bare Rh(111) surface versus a methylated amorphous SiO<sub>2</sub> surface used to model SiOCH, with 2.8 Si-CH<sub>3</sub> and 1.4 OH per nm², initial uptake of bis(ethylcyclopentadienyl)ruthenium with no inhibitor, precursor pressure of 10 Pa by transition-state theory on rev-vdW-DF2//r2SCAN+rVV10 (no better than guessing on published processes) (remark: this method missed its lab check on sticking probabilities; first steps on ideal surfaces, not a film's selectivity; one patch of a glass that a learned potential made; the limits are for a further step that takes 1 s or no time; the slab may have a lower form; this approach missed its lab check on selectivity; uptake on Rh(111) may be too high; uptake on SiOCH may be too high) -> lower limit of log10 of the uptake rate on Rh(111) over that on SiOCH (150 °C) 19.1, upper limit of log10 of the uptake rate on Rh(111) over that on SiOCH (150 °C) 22.0